[PBEsol] CaLaRh4In2 (P-6m2), neutral Va_Ca defect, 32-atom supercell, referenced to the pure elements: formation energy = 3.70 eV
[HSE06] Ba3Sr2Pt (Immm) (remark: doubtful: it includes the strain energy of another functional's geometry): formation energy = -0.36 eV/atom